DFT results

r2SCAN meta-GGA predicts that the nitrogen-on-oxygen substitutional defect in InGaZnO₄ (amorphous) (former O site (originally 3 × Zn at 1.92/1.95/2.22 Å, 1 × In at 2.09 Å)) (remark: a learned potential made the glass; not checked against measurements, and a related check on crystals missed; a single hole may be bound too weakly; one site in one model) has a donor ionization energy (0/1+) of 0.92 eV, a (1-/0) thermodynamic transition level below the conduction band edge of 0.24 eV, a (0/1+) thermodynamic transition level above the valence band edge of 0.52 eV and an acceptor ionization energy (1-/0) of 1.21 eV.